Computed values

cubic Mo6PtAl (space group Pm-3, No. 200) / DFT-PBEsol / density of electronic states g(E) within roughly 0.2 eV on either side of the Fermi level 0.517 states/eV per atom
hexagonal LuNbSe4 (space group P-6m2, No. 187), under biaxial strain of +0.5% in the (0001) plane / PBE+rVV10L / density of electronic states g(E) within roughly 0.2 eV on either side of the Fermi level 1.090 states/eV per atom
cubic tungsten mononitride (WN) (space group F-43m, No. 216) / DFT-PBEsol / density of electronic states g(E) within roughly 0.2 eV on either side of the Fermi level 0.911 states/eV per atom / E − E(WC-type) 356.9 meV per atom
monoclinic PtPdTe2Se2 (space group Pm, No. 6), external pressure of 1.5 GPa / DFT (LDA) / density of electronic states g(E) within roughly 0.2 eV on either side of the Fermi level 0.427 states/eV per atom
tetragonal Pd3PtNiSi5 (space group P4mm, No. 99), same cell size and shape as Co3PtNiSi5 / DFT-r2SCAN / density of electronic states g(E) within roughly 0.2 eV on either side of the Fermi level 0.256 states/eV per atom
MgLa2Ni2 (space group P4/mbm) / DFT-PBEsol / density of electronic states g(E) within roughly 0.2 eV on either side of the Fermi level 0.761 states/eV per atom
rhombohedral TaNbFe4In2 (space group R-3m, No. 166), under biaxial strain of +1.2% in the (0001) plane / revPBE (remark: doubtful) / density of electronic states g(E) within roughly 0.2 eV on either side of the Fermi level 0.243 states/eV per atom
anti-NiAs-type niobium mononitride, initial structure: P63/mmc / DFT-PBEsol / density of electronic states g(E) within roughly 0.2 eV on either side of the Fermi level 0.202 states/eV per atom / Fermi velocity averaged over the Fermi surface 4.742 10⁵ m/s / energy relative to the rock-salt phase -154.8 meV per atom